Calculated properties

r2SCAN+rVV10 gives ordered In<sub>0.5</sub>Ga<sub>0.5</sub>F<sub>2</sub> (P4/mbm, no. 127) a ΔE<sub>f</sub> of -2.6 eV/atom.